{"compound": "thermal ALD of Ir on Ir(211) from IrF6, then Si2H6", "system": "doses: 10 Pa for 2 s then 100 Pa for 10 s, with 5 s purges", "method": "a mean-field microkinetic model on r2SCAN+rVV10//rev-vdW-DF2 (worse than guessing on published processes)", "remark": "this model missed its lab check; every site acts as a step edge in the model; some by-products' volatility is assumed; etching; that may be false, as this functional puts deposition too far uphill", "net areal density of Ir atoms added per cycle at 400 °C [atoms/nm²]": -36000}
{"compound": "thermal atomic layer deposition of IrSi on the silicon-terminated (011) surface of IrSi (lattice constants b < a < c) from Ir(acac)(CO)₂ followed by Si₃H₈", "system": "doses: 10 Pa for 2 s then 100 Pa for 10 s, with 5 s purges, acac: acetylacetonate", "method": "a mean-field microkinetic model on rev-vdW-DF2 (worse than guessing on published processes)", "remark": "this model missed its lab check; growth from the precursor alone may be false; the precursor already loosens a ligand as it lands; the model has no sink for the precursor's carbon, so any that stays limits growth; saturation is unsure, as dense layers rebuild the surface; unlimited, CVD-like growth from an endless supply of gas, off the film's composition, with solid SiO2 favoured; the amount may depend on the film's assumed reach", "net areal density of Ir atoms added per cycle at 400 °C [atoms/nm²]": 35, "net areal density of Si atoms added per cycle at 400 °C [atoms/nm²]": 58}